| compound | space group | case | method | result |
|---|---|---|---|---|
| Sc5SiS4 | I4/m | interstitial S | r2SCAN | effective volume of one added sulfur atom 30.1 Å3; change in total cell magnetisation on addition of one sulfur atom 0.00 μB |
| (010)-oriented orthorhombic Zr$_3$GaO surface | Cmcm, No. 63 | - | r2SCAN+rVV10 | electron work function 3.60 eV |